Calculated properties

## Mn2GeN3 (Cmc21)
r²SCAN results
shear elastic modulus: 54 GPa
elastic modulus: 146 GPa

## orthorhombic WIrB4 (No. 51)
r²SCAN results
shear elastic modulus: 219 GPa
elastic modulus: 535 GPa

## trigonal GdZr2Ni2RuSb3 (No. 156)
r²SCAN results
shear elastic modulus: 66 GPa
elastic modulus: 167 GPa

## Zn2ZrTiN4 (Pmc21)
r²SCAN results
shear elastic modulus: 53 GPa
elastic modulus: 143 GPa

## tetragonal Al2GeSe (No. 115)
r2SCAN+rVV10 results
shear elastic modulus: 37 GPa
elastic modulus: 93 GPa

## Bi7Mo7O30 (R3)
r2SCAN+U results
shear elastic modulus: 30 GPa
elastic modulus: 74 GPa

## hexagonal NaLiB2C2 (No. 187)
r²SCAN results
shear elastic modulus: 112 GPa
elastic modulus: 269 GPa

## Cs3Mg3TaW3O16 (R3c)
r2SCAN+U results
shear elastic modulus: 14 GPa
elastic modulus: 34 GPa

## orthorhombic ordered Cs0.75K0.25Se (No. 71)
r2SCAN+rVV10 results
shear elastic modulus: 7 GPa
elastic modulus: 18 GPa

## monoclinic calcium dioxide (No. 15)
r²SCAN results
shear elastic modulus: 56 GPa
elastic modulus: 141 GPa

## orthorhombic Li3ScMo2Ir6 (No. 71)
r2SCAN+rVV10 results
shear elastic modulus: 100 GPa
elastic modulus: 260 GPa

## tetragonal ZnIn3Pb3 (No. 129)
r²SCAN results
shear elastic modulus: 9 GPa
elastic modulus: 25 GPa

## TaO (Pm-3m)
GGA-PBEsol results
shear elastic modulus: 180 GPa
elastic modulus: 447 GPa

## monoclinic Sc9W11Ge4Si12 (No. 6)
r²SCAN results
shear elastic modulus: 108 GPa
elastic modulus: 268 GPa

## cubic BaCeAs2 (No. 227)
r²SCAN results
shear elastic modulus: 32 GPa
elastic modulus: 80 GPa

## cubic Sc31N32 (No. 221)
r²SCAN results
shear elastic modulus: 150 GPa
elastic modulus: 363 GPa

## tetragonal YCo2Si2 (No. 129)
r²SCAN results
shear elastic modulus: 72 GPa
elastic modulus: 189 GPa

## monoclinic MgGa6Al5Nb3O24 (No. 8)
r²SCAN results
shear elastic modulus: 87 GPa
elastic modulus: 223 GPa

## cubic Mg2RuO4 (No. 227)
r²SCAN results
shear elastic modulus: 58 GPa
elastic modulus: 155 GPa

## rhombohedral YMg3Hf12C4N12 (No. 166)
r²SCAN results
shear elastic modulus: 190 GPa
elastic modulus: 453 GPa

## rhombohedral Sr4HfO6 (No. 167)
r²SCAN results
shear elastic modulus: 52 GPa
elastic modulus: 132 GPa

## In2Ga2GeSiAs4 (Imm2)
r2SCAN+rVV10 results
shear elastic modulus: 41 GPa
elastic modulus: 102 GPa

## Ba2TaO4 (I4/mmm)
r²SCAN results
shear elastic modulus: 57 GPa
elastic modulus: 149 GPa

## WMoS4 (Pmmn)
r2SCAN+rVV10 results
shear elastic modulus: 34 GPa
elastic modulus: 85 GPa